Calculated properties

GeSi4C4Sn (Imm2), (001) plane strained biaxially by -1.5% by PET-OMat-S (machine-learned potential) -> strain energy per atom 4.494 meV/atom, mean in-plane stress (negative in compression) -3.606 GPa
Co3NiSi8 (Cmmm), -0.8% biaxial strain in the (001) plane by PET-MAD-S 1.6 (machine-learned potential) -> strain energy per atom 1.568 meV/atom, mean in-plane stress (negative in compression) -2.556 GPa
potassium molybdenum sulfide (KMoS2) (P-1), uniaxial strain ε = -1% along [100] by SevenNet-l3i5 (machine-learned potential) (remark: doubtful) -> strain energy per atom 0.505 meV/atom, uniaxial stress (+ tensile, − compressive) -0.810 GPa
sodium lithium cadmium bromide (Na3Li3CdBr8) (C2/m), (100) in-plane biaxial strain of +1.5%, no out-of-plane cell relaxation by PBEsol -> strain energy per atom 1.656 meV/atom, mean in-plane stress (negative in compression) 0.690 GPa
WMoS2Te2 (P3m1), (0001) plane strained biaxially by +4.5% by PBE+D3(BJ) -> strain energy per atom 51.09 meV/atom, mean in-plane stress (negative in compression) 8.288 GPa
VN (P63mc), +1.5% biaxial strain in the (0001) plane, other dimensions held by PET-MAD-S 1.6 (machine-learned potential) -> strain energy per atom 6.328 meV/atom, mean in-plane stress (negative in compression) 6.184 GPa
C, two-dimensional crystal, in-plane εxx = εyy = +3% by GFN1-xTB (tight binding) -> strain energy per atom 64.95 meV/atom, average in-plane stress (tensile positive) 12.35 N/m
hafnium zirconium titanium silicide (HfZr5Ti4Si6) (Amm2), (001) in-plane biaxial strain of +3%, no out-of-plane cell relaxation by PET-OMAD-S (machine-learned potential) -> strain energy per atom 25.54 meV/atom, mean in-plane stress (negative in compression) 7.537 GPa
intermetallic Ni3Cu3Al2 (P-4m2), (110) plane strained biaxially by -1% by EAM (force field) -> strain energy per atom 0.921 meV/atom, mean in-plane stress (negative in compression) -1.183 GPa
rock salt TiN (Fm-3m), (001) plane strained biaxially by -3% by GFN1-xTB (tight binding) -> strain energy per atom 20.54 meV/atom, mean in-plane stress (negative in compression) -13.08 GPa
sodium yttrium scandium sulfide (NaY2ScS4) (C2/m), uniaxial strain ε = +3% along [010] by PET-MAD-S 1.6 (machine-learned potential) -> strain energy per atom 4.766 meV/atom, uniaxial stress (+ tensile, − compressive) 2.427 GPa
zirconium titanium silicide (ZrTiSi4) (F222), uniaxial strain ε = -1.2% along [100] by PET-OMat-S (machine-learned potential) -> strain energy per atom 1.903 meV/atom, uniaxial stress (+ tensile, − compressive) -3.297 GPa
YAlO3 (R32), -1% uniaxial strain along [0001] by SCAN -> strain energy per atom 0.693 meV/atom, uniaxial stress (+ tensile, − compressive) -1.697 GPa
intermetallic Fe7Co5Ni2 (P2/m), (001) plane strained biaxially by -1% by PET-OMat-S (machine-learned potential) -> strain energy per atom 1.203 meV/atom, mean in-plane stress (negative in compression) -1.505 GPa
WMoS2Se2 (Pm), (001) in-plane biaxial strain of +3%, no out-of-plane cell relaxation by MACE-MPA-0+D3(BJ) (machine-learned potential) -> strain energy per atom 26.18 meV/atom, mean in-plane stress (negative in compression) 6.799 GPa
SiGe3C4 (P-43m), (111) plane strained biaxially by +1.5% by GFN1-xTB (tight binding) -> strain energy per atom 6.760 meV/atom, mean in-plane stress (negative in compression) 5.819 GPa
Sr3Ru2O7 (I4/mmm), -0.75% biaxial strain in the (100) plane by PET-OMat-S (machine-learned potential) -> strain energy per atom 1.190 meV/atom, mean in-plane stress (negative in compression) -1.896 GPa
Mo2SSe3, two-dimensional crystal, in-plane εxx = εyy = +0.8% by r2SCAN -> strain energy per atom 1.675 meV/atom, average in-plane stress (tensile positive) 1.185 N/m
ZrMoCN (P3m1), +1.12% shear strain between [11-20] and [1-100] by SevenNet-l3i5 (machine-learned potential) -> strain energy per atom 0.394 meV/atom, σ_shear 0.950 GPa
Ba4AlFeNb2O12 (Amm2), uniaxial strain ε = +3% along [010] by CHGNet 0.3.0 (machine-learned potential) (remark: doubtful) -> strain energy per atom 6.311 meV/atom, uniaxial stress (+ tensile, − compressive) 5.079 GPa
beta-GaS (P63/mmc), -0.75% biaxial strain in the (0001) plane by LDA -> strain energy per atom 1.134 meV/atom, mean in-plane stress (negative in compression) -1.171 GPa
Cd3BeS3Se (R3m), sheared by +1.5% between the [1-100] and [11-20] axes by PBEsol -> strain energy per atom 0.429 meV/atom, σ_shear 0.392 GPa
barium titanium tin oxide (Ba2TiSnO6) (P4/mmm), (110) plane strained biaxially by -3% by PBEsol (remark: doubtful) -> strain energy per atom 27.72 meV/atom
IrAl2 (P4/mmm), +1.5% uniaxial strain along [110] by MACE-MPA-0 (machine-learned potential) -> strain energy per atom 1.406 meV/atom, uniaxial stress (+ tensile, − compressive) 1.752 GPa
magnesium zinc telluride (MgZnTe2) (P3m1), (0001) plane strained biaxially by +2% by PBE -> strain energy per atom 5.416 meV/atom, mean in-plane stress (negative in compression) 1.351 GPa
titanium tantalum silicide (TiTaSi4) (F222), uniaxial strain ε = -0.8% along [100] by MACE-MPA-0 (machine-learned potential) -> strain energy per atom 0.880 meV/atom, uniaxial stress (+ tensile, − compressive) -2.458 GPa
hexagonal FeGe, sheared by +3.6% between the [0001] and [1-100] axes by CHGNet 0.3.0 (machine-learned potential) -> strain energy per atom 0.136 meV/atom, σ_shear 0.125 GPa
Bi2Te2Se (R-3m), (0001) plane strained biaxially by -1% by PBE+D3(BJ) -> strain energy per atom 1.422 meV/atom, mean in-plane stress (negative in compression) -0.720 GPa
B1 RbBr, (110) plane strained biaxially by +3% by MACE-MPA-0+D3(BJ) (machine-learned potential) -> strain energy per atom 5.135 meV/atom, mean in-plane stress (negative in compression) 0.666 GPa
aluminum nitride (AlN) (F-43m), uniaxial strain ε = -1% along [001] by r2SCAN -> strain energy per atom 0.620 meV/atom, uniaxial stress (+ tensile, − compressive) -1.887 GPa
zirconium titanium oxide (ZrTi3O8) (C222), (010) plane strained biaxially by +2.4% by r2SCAN -> strain energy per atom 12.27 meV/atom, mean in-plane stress (negative in compression) 6.782 GPa
Al4Te2SeS (P3m1), (0001) plane strained biaxially by +0.8% by PET-OMat-S+D3(BJ) (machine-learned potential) -> strain energy per atom 1.017 meV/atom, mean in-plane stress (negative in compression) 0.756 GPa